Mo2SSe2Te (space group #12), nanosheet, 2 layers by LDA => ionization potential 6.0 eV
AuBa2Sb, (110) slab, about 12 Å thick (on the ordered crystal's own axes) by sX-LDA => ionization potential 3.2 eV
PbMn2Br6 (space group C2/m), sheet, 1 layer by r2SCAN+rVV10 => ionization potential 6.7 eV
Zn3BeS4(100) surface (space group #121), 5.2 Å film by r2SCAN => ionization potential 6.4 eV
MoWS3Se (space group #12), nanosheet, 2 layers by r2SCAN+D3(BJ) => ionization potential 5.8 eV
SnCu2MgSe4(110) surface (space group #31), 10.6 Å film by HSE06 => ionization potential 5.6 eV
Al2ScYN4(11-20) surface (space group #160), 4.7 Å film by vdW-DF3-opt1 => ionization potential 4.0 eV
PdScP(010) surface (space group #62), 7.6 Å film by PBEsol => ionization potential 4.2 eV
AlGeO3 (space group P-31m), (11-20) surface, 4.8 Å film by PBEsol => ionization potential 7.4 eV
NbAlO4(001) surface (space group #13), 12.2 Å film by TASK => ionization potential 6.8 eV
Zn3Cd2S3Se2(11-20) surface (space group #160), 6.0 Å film by PBEsol => ionization potential 5.8 eV
InLiSi2O6 pyroxene(001) surface, 5.1 Å film by vdW-DF => ionization potential 6.0 eV
NaC(010) surface (space group #71), 13.5 Å film by r2SCAN+D3(BJ) => ionization potential 5.4 eV
BeZn2Te3 (space group Imm2), (100) surface, 8.4 Å film by PBEsol => ionization potential 5.2 eV
HgCs2ClBr3(100) surface (space group #71), 8.2 Å film by HSE06 => ionization potential 5.7 eV
Co2TeO3Cl2, nanosheet by HSE06 => ionization potential 7.9 eV
Lu2O2Se (space group P-3m1), (11-20) surface, 7.4 Å film by TM => ionization potential 4.5 eV
Li2O (space group P42/mnm), (001) surface, 13.8 Å film by HSE06 => ionization potential 5.8 eV
Ga4TeSeS2 (space group #6), nanosheet, 3 layers by rVV10 (remark: doubtful) => ionization potential 5.0 eV
InP(110) surface, 14.5 Å film by r2SCAN => ionization potential 5.4 eV [observed: ionisation energy 5.68 eV (single crystal, (110) face, photoelectric threshold)]
ZnMg2SSe2(100) surface (space group #36), 12.3 Å film by r2SCAN => ionization potential 6.3 eV
SnSrS2(100) surface (space group #31), 8.3 Å film by PBEsol => ionization potential 4.5 eV
MgRb2ClBr3(100) surface (space group #71), 5.0 Å film by r2SCAN => ionization potential 6.1 eV
TlMgCsTe2(010) surface (space group #12), 9.4 Å film by PBEsol => ionization potential 4.3 eV
BaCu2Sb2Se6 (space group P-1), (010) surface, 20.4 Å film by LDA => ionization potential 5.3 eV
Al2InBAs4(11-20) surface (space group #160), 3.9 Å film by LDA => ionization potential 5.4 eV
SnSe5 (space group C2/m), sheet, 4 layers by rVV10 => ionization potential 5.9 eV
Sr4CaO5 (space group I4/m), (110) surface, 16.9 Å film by HISS => ionization potential 4.7 eV
Cs2TeCl4I2 (space group I4/mmm), (101) surface, 6.3 Å film by PBEsol => ionization potential 5.8 eV
Zn2MgRb2Se4(010) surface (space group #12), 4.0 Å film by PBEsol => ionization potential 4.8 eV
Ga2SeS (space group P-3m1), sheet, 3 layers by rVV10 (remark: doubtful) => ionization potential 5.5 eV
CdMgS2(110) surface (space group #26), 14.1 Å film by TASK => ionization potential 6.4 eV